Within r²SCAN+rVV10, the band of the torsion of OH bonded to Si (one mode per cell) at the reacting site before the step Hf-O-H* + GaMe3 → Hf-O-GaMe2* + CH4 (earlier: HfCl4 binds at O-H and loses Cl as HCl, then H2O replaces the grafted group's Cl with OH, releasing HCl (three times)) on SiO$_2$(101) (α-cristobalite, 4.9 single silanols/nm²) (1.6 nm² surface cell) (remark: such values missed their lab check in r2SCAN+rVV10) is found to have a harm. freq. of 813 cm^-1. Within rev-vdW-DF2, the band of the bend of NH bonded to two Si (the higher in wavenumber of 2 such; 2 modes per cell) at the reacting site before the step O-H* + HfCl4 → O-HfCl3* + HCl on β-Si$_3$N$_4$(0001) with 6.0 OH/nm² and 6.0 NH/nm² (1.5 nm² surface cell) (remark: such values missed their lab check in r2SCAN+rVV10) is found to have an intensity-weighted band center in the harmonic approximation of 1168 cm^-1. Within HSE06 at r²SCAN's lattice, a complex of oxygen-site carbon and oxygen-site nitrogen in o-hafnium(IV) oxide in Pca2$_1$ (charge 0, at a 4-fold site of O, C1 symmetry, local vibrational mode: the only one, mainly a stretch of N-C) (remark: its lab check passed, but had no case like this) is found to have a harm. freq. of 1026 cm^-1.